Computed values

- Ga7AlAs8 in F-43m, H on As's site, an ordered alloy, on the 16e site with 4 Ga neighbours at a mean 2.46 Å: r²SCAN distance from the H atom to its nearest neighbour, Ga (charge +2) 1.59 Å, displacement of the H atom from the lattice site (charge +2) 0.76 Å, distance from the H atom to its nearest neighbour, Ga (charge 0) 1.58 Å, displacement of the H atom from the lattice site (charge 0) 0.98 Å, distance from the H atom to its nearest neighbour, Ga (charge -2) 1.57 Å, displacement of the H atom from the lattice site (charge -2) 1.19 Å